First-principles data

Calculations on U2Ru2Ga [#127] with r2SCAN yield a near-Fermi-level density of states (DOS, window half-width ≈ 0.2 eV) of 1.391 states/eV per atom. With PBEsol, we obtain for Al2Se3S2 [#8] (uniaxially strained by +2% along [010]) a V/N of 22.4 Å³/atom. With PET-MAD-S 1.6 (machine-learned potential), we obtain for In4AlN4Sb [#160] (under biaxial strain of +1% in the (0001) plane) an energy difference ΔE with respect to the unstrained lattice of 2.295 meV per atom and a half-trace of the in-plane stress tensor (compression negative) of 2.112 GPa. With BEEF-vdW, we obtain for Hf3Pd5 [P4/mmm] (remark: without LO-TO splitting) an ω_max(Γ) of 176 cm-1. Calculations on RhPt5 [P4/mmm] (+4.5% biaxial strain in the (001) plane, other dimensions held) with PBEsol yield a near-Fermi-level density of states (DOS, window half-width ≈ 0.2 eV) of 2.021 states/eV per atom, an energy difference ΔE with respect to the unstrained lattice of 100.2 meV per atom and a half-trace of the in-plane stress tensor (compression negative) of 21.24 GPa. With MACE-MPA-0 (machine-learned potential), we obtain for MgSmPd4In2 [#166] (remark: without LO-TO splitting) an ω_max(Γ) of 244 cm-1. With PBEsol, we obtain for lithium metaplumbate (Li2PbO3) [#36] (at the lattice parameters of Li2GeO3) (remark: without LO-TO splitting) an ω_max(Γ) of 697 cm-1. With LDA, we obtain for C54H58Si2 [#2] a computed VBM–CBM gap of 0.72 eV.